Calculated properties

When In_Sn (4-fold site) in C5GeSi4Sn2 in Pm (substitution level 1/4) is calculated with DFT (LDA), the mean density of states in a window of roughly ±0.4 eV centred on EF is 0.103 states/eV per atom. We ran DFT (LDA) on ordered Si0.5Sn0.5 in P1 and found that its mean density of states in a window of roughly ±0.4 eV centred on EF is 0.111 states/eV per atom. We ran PBE+D3(BJ) on Ta_Nb in MoNbS4 in P-6m2 (biaxial ε∥ = +3% on (0001), doping level 1/4) and found that its mean density of states in a window of roughly ±0.4 eV centred on EF is 0.357 states/eV per atom. When a neutral Si vacancy (next to 1 C) in CSi3 in P3m1 (36-atom cell) is calculated with GFN1-xTB (tight binding), the mean density of states in a window of roughly ±0.4 eV centred on EF is 0.144 states/eV per atom. When V_Mg× in MgSi2 in R-3m (cell size N_atoms = 48) is calculated with revPBE+D3(BJ) (remark: doubtful), the mean density of states in a window of roughly ±0.4 eV centred on EF is 0.240 states/eV per atom. When ordered SnS1.5Te0.5 in P3m1 is calculated with vdW-DF, the mean density of states in a window of roughly ±0.4 eV centred on EF is 0.244 states/eV per atom. When As substituting for S (next to 2 Ta and 1 W) in TaW2MoS8 in Pmm2 (1 in 16) is calculated with GFN1-xTB (tight binding), the mean density of states in a window of roughly ±0.4 eV centred on EF is 0.272 states/eV per atom. We ran r²SCAN+rVV10 on Zn_Al in Al2Th in Fd-3m (substitution level 1/16) and found that its mean density of states in a window of roughly ±0.4 eV centred on EF is 0.756 states/eV per atom. When hexagonal Ag2O in P-3m1 is calculated with DFT-PBEsol, the mean density of states in a window of roughly ±0.4 eV centred on EF is 0.562 states/eV per atom. We ran DFT-r2SCAN on Ga_Fe in FeO2Sr in P4/mmm (substitution level 1/8) and found that its mean density of states in a window of roughly ±0.4 eV centred on EF is 0.298 states/eV per atom, its spin polarisation in the vicinity of the Fermi level is -65.88 %, its total spin moment ms of the cell is 23.71 Bohr magnetons and its largest atomic spin magnetic moment is 3.360 Bohr magnetons. When Ag3In3Mg2 in P-6m2 is calculated with DFT-PBEsol (remark: doubtful), the mean density of states in a window of roughly ±0.4 eV centred on EF is 0.338 states/eV per atom. We ran DFT-r2SCAN on Sc_Ta in Ta in Im-3m (substitution level 1/32) and found that its mean density of states in a window of roughly ±0.4 eV centred on EF is 1.308 states/eV per atom. We ran AM05 on Pt3Cd in Pm-3m and found that its mean density of states in a window of roughly ±0.4 eV centred on EF is 0.821 states/eV per atom. When S_P (next to 6 Mn and 3 Ni) in MnNiP in P-62m (substitution level 1/9) is calculated with DFT-r2SCAN, the mean density of states in a window of roughly ±0.4 eV centred on EF is 0.469 states/eV per atom, the spin polarisation in the vicinity of the Fermi level is -0.79 %, the total spin moment ms of the cell is 33.35 Bohr magnetons and the largest atomic spin magnetic moment is 3.576 Bohr magnetons. When O6PbRuSrZr in I-4 is calculated with revTPSS, the mean density of states in a window of roughly ±0.4 eV centred on EF is 0.267 states/eV per atom, the spin polarisation in the vicinity of the Fermi level is -76.70 % and the largest atomic spin magnetic moment is 1.409 Bohr magnetons. We ran DFT (LDA) on MoSi2 in Fmmm and found that its mean density of states in a window of roughly ±0.4 eV centred on EF is 0.130 states/eV per atom. We ran DFT-PBEsol on V_Nb× (site 5 of 5) in MoN8Nb7 in Pmm2 (cell size N_atoms = 32) and found that its mean density of states in a window of roughly ±0.4 eV centred on EF is 0.288 states/eV per atom. We ran DFT-PBE on Sn_Ca× in CaLaSn in P6_3/mmc (cell size N_atoms = 36) and found that its mean density of states in a window of roughly ±0.4 eV centred on EF is 0.731 states/eV per atom. When Bi substituting for Sb in Ge2SbGaTe5 in P3m1 (1 in 4) is calculated with rev-vdW-DF2, the mean density of states in a window of roughly ±0.4 eV centred on EF is 0.337 states/eV per atom. When Pb_Ag in AgAl5Ta2 in P4/mmm (substitution level 1/4) is calculated with DFT-r2SCAN, the mean density of states in a window of roughly ±0.4 eV centred on EF is 0.369 states/eV per atom. When Sb_Ge (10-fold site) in Ge2Mo in Pnma (doped with 6.25% antimony) is calculated with DFT-PBE, the mean density of states in a window of roughly ±0.4 eV centred on EF is 0.176 states/eV per atom. We ran DFT-PBEsol on Ta_Zr (site 2 of 2) in ordered Hf0.5Zr0.5H2 in Imma (substitution level 1/4) and found that its mean density of states in a window of roughly ±0.4 eV centred on EF is 0.282 states/eV per atom. We ran DFT-r2SCAN on neutral antisite vanadium on the silicon sublattice in A15 SiV3 in Pm-3n (cell size N_atoms = 32) (remark: doubtful: the average over energy may be far from the value at the Fermi level itself, and can even change the other way) and found that its mean density of states in a window of roughly ±0.4 eV centred on EF is 1.059 states/eV per atom. When V_C× (next to 4 Hf and 2 Zr) in ordered Hf0.75Zr0.25C in Cmmm (cell size N_atoms = 32) is calculated with vdW-DF-C09, the mean density of states in a window of roughly ±0.4 eV centred on EF is 0.178 states/eV per atom. When W substituting for Nb in TaNbC2 in R-3m (1 in 7) is calculated with r²SCAN+rVV10, the mean density of states in a window of roughly ±0.4 eV centred on EF is 0.329 states/eV per atom. We ran BLYP on Sr3Ca5 in I4/mmm and found that its mean density of states in a window of roughly ±0.4 eV centred on EF is 1.289 states/eV per atom. We ran DFT-PBEsol on B_i× in AlN2Ni6Tl in P4/mmm (cell size N_atoms = 40) and found that its mean density of states in a window of roughly ±0.4 eV centred on EF is 0.482 states/eV per atom. We ran DFT-r2SCAN on Nb_Mo (site 1 of 3) in MoN2Ti in P-6 (doped with 16.7% niobium) and found that its mean density of states in a window of roughly ±0.4 eV centred on EF is 0.159 states/eV per atom. We ran DFT-PBEsol on Ni_Co in CoMnTe in F-43m (substitution level 1/8) and found that its mean density of states in a window of roughly ±0.4 eV centred on EF is 0.388 states/eV per atom, its spin polarisation in the vicinity of the Fermi level is 92.54 %, its total spin moment ms of the cell is 33 Bohr magnetons and its largest atomic spin magnetic moment is 3.523 Bohr magnetons. When B2Ru5Ta3 in P4/mbm is calculated with rev-vdW-DF2, the mean density of states in a window of roughly ±0.4 eV centred on EF is 0.256 states/eV per atom. When SiWZr in P-62m is calculated with DFT-PBEsol, the mean density of states in a window of roughly ±0.4 eV centred on EF is 0.803 states/eV per atom. When Nb_W in O5RuW in Pmma (substitution level 1/4) is calculated with DFT-PBE, the mean density of states in a window of roughly ±0.4 eV centred on EF is 0.220 states/eV per atom.